Within r2SCAN+rVV10, the (3 2 1) face of trifluorosulfonium tetrafluoroborate ((SF3)(BF4)) (I222, No. 23) is found to have a surface energy of 0.06 J/m2.

The (1 1 0) face of LaPtAl3 (I4mm, No. 107) was studied in r²SCAN, where its surface energy equals 1.42 J/m2.

The (021) surface of GdNbO3 (Pca21) was studied in r²SCAN (remark: may be polar), where its surface energy equals 1.68 J/m2.

The (22-43) surface of C40 NbSi2 (P6222) was studied in PBEsol, where its surface energy equals 2.33 J/m2.

Within r²SCAN, the (1 0 1) face of Hf2Ni (I4/mcm, No. 140) (no spin) is found to have a surface energy of 2.03 J/m2.

The (21-30) face of trifluoramine (NF3) (P6_3mc, No. 186) was studied in r2SCAN+rVV10, where its surface energy equals 0.08 J/m2.

The (110) surface of FeB-type MnB (Pnma) was studied in r²SCAN, where its surface energy equals 2.82 J/m2.

Within r2SCAN+rVV10, the (211) surface of LiAlTe2 (I-42d) is found to have a surface energy of 0.58 J/m2.

Within r2SCAN+rVV10, the (1 2 3) face of Ag2HgSnTe4 (I-4, No. 82) is found to have a surface energy of 0.42 J/m2.

Within r²SCAN, the (2 1 0) face of Cs2LiBiO3 (P2_13, No. 198) is found to have a surface energy of 0.31 J/m2.

The (02-21) face of HoOs3IrP12 (R-3, No. 148) was studied in r²SCAN, where its surface energy equals 1.49 J/m2.

The (1 1 6) face of Li2Ti3Pd2AuIn3 (I-4m2, No. 119) was studied in r²SCAN, where its surface energy equals 1.61 J/m2.

Within r²SCAN, the (0 0 1) face of CuAu2TaTe4 (P-42c, No. 112) is found to have a surface energy of 0.32 J/m2.

Within r²SCAN, the (210) surface of La2SnTe (P4/mmm) is found to have a surface energy of 0.73 J/m2.

Within r2SCAN+rVV10, the (0001) face of Be2(NH3)B4N4F4 (R3, No. 146) (remark: may be polar) is found to have a surface energy of 0.18 J/m2.

Within r²SCAN, the (10-10) surface of Ca2Cu9Au (P-6m2) is found to have a surface energy of 1.22 J/m2.

The (1 1 2) face of MgPtGe (Pnma, No. 62) was studied in r²SCAN, where its surface energy equals 0.99 J/m2.

Within r2SCAN+U, the (1 1 0) face of Hf2TiO6 (P4_2/mnm, No. 136) is found to have a surface energy of 0.97 J/m2.

Within r²SCAN, the (01-15) face of CaMg3Cu20CdZn15 (R3m, No. 160) is found to have a surface energy of 1.05 J/m2.

Within r²SCAN, the (100) surface of Fe2CoRh (Pmma) is found to have a surface energy of 2.27 J/m2.

The (2 0 -1) face of Cu2Al2Te3Se (C2, No. 5) was studied in r2SCAN+rVV10, where its surface energy equals 0.58 J/m2.

Within r²SCAN, the (2 0 1) face of Ti2Tc2C3 (C2/m, No. 12) is found to have a surface energy of 2.22 J/m2.

Within r2SCAN+rVV10, the (01-12) face of Bi2Sb (P-3m1, No. 164) is found to have a surface energy of 0.46 J/m2.

Within r2SCAN+rVV10, the (0001) face of LiGa3SnP4 (P3m1, No. 156) (remark: may be polar) is found to have a surface energy of 0.59 J/m2.